Simulation summary

Crystal & Symmetry & Case & Functional & Remark & Result \\
\hline
monoclinic Ca2N2Br & No. 15 & under biaxial strain of -0.5% in the (010) plane & r²SCAN & - & lattice constant a 14.34 Å; lattice constant b 3.956 Å; lattice constant c 6.508 Å; density 3.468 g/cm³; mean distance to the nearest neighbour 2.027 Å; shortest distance from Ca to its first shell of neighbours 2.235 Å \\
tetragonal TaTiW2 & No. 131 & - & PBEsol & - & density of states within about 0.4 eV of the Fermi level 1.138 states/eV per atom; energy relative to the Fm-3m order 10.30 meV/atom \\
monoclinic Ge4SeTe3 & No. 8 & under biaxial strain of -3.6% in the (001) plane, other dimensions fixed & SCAN & - & calculated smallest direct gap 0.455 eV \\
hexagonal NdPt2Zn3 & No. 191 & - & PBEsol & doubtful & density of states within about 0.2 eV of the Fermi level 1.368 states/eV per atom; spin polarisation near the Fermi level 67.24 % \\
monoclinic BaTi2O5 & No. 12 & - & r²SCAN & - & hole mass (harmonic mean over directions) 3.204 m_e \\
tetragonal Nb3MoC4 & No. 139 & keeping the Zr3MoC4 lattice & PBEsol & - & density of states within about 0.2 eV of the Fermi level 0.485 states/eV per atom; shear modulus (Hill average) 153.5 GPa; Young's modulus (Hill average) 369.4 GPa; elastic constant C11 432.4 GPa; elastic constant C12 101.5 GPa; elastic constant C13 89.73 GPa \\
tetragonal RhPdAs & No. 129 & +1.6% [100] uniaxial strain & r²SCAN & - & lattice constant c 6.150 Å; density 10.07 g/cm³; mean distance to the nearest neighbour 2.408 Å; shortest distance from Pd to its first shell of neighbours 2.395 Å; longest distance from Pd to its first shell of neighbours 2.395 Å; mean transverse strain -0.531 % \\
tetragonal ScPt2Au & No. 123 & - & PET-OMAD-S (machine-learned potential) & - & bulk modulus 184 GPa \\